## GeSSe3SnSr [Ama2]
at 0 K, r²SCAN+rVV10 results
largest component of the clamped Pockels tensor: 38.64 pm/V
maximum clamped electro-optic figure of merit n³r: 898.0 pm/V
largest clamped electro-optic figure of merit n³r/ε with ε along the field: 26.44 pm/V

## ClCs2NO3 [Cm]
at 0 K, r²SCAN results
largest component of the clamped Pockels tensor: 4.45 pm/V
maximum clamped electro-optic figure of merit n³r: 18.2 pm/V
largest clamped electro-optic figure of merit n³r/ε with ε along the field: 2.65 pm/V

## LiO6PW [P1]
at 0 K, r²SCAN results
largest component of the clamped Pockels tensor: 12.77 pm/V
maximum clamped electro-optic figure of merit n³r: 96.9 pm/V
largest clamped electro-optic figure of merit n³r/ε with ε along the field: 9.79 pm/V

## fluoborite (BF3Mg3O3)
at 0 K, the Pockels tensor results
largest component of the clamped Pockels tensor: 0.00 pm/V
largest clamped electro-optic figure of merit n³r/ε with ε along the field: 0.00 pm/V
maximum clamped electro-optic figure of merit n³r: 0.0 pm/V